gaseous CoF4⁺, septet, cation of: cobalt tetrafluoride by PBE0-D3(BJ)//ωB97X-D3(BJ) (remark: a ground state's spin is unsure) => electronic energy of the singlet relative to the septet 0.37 eV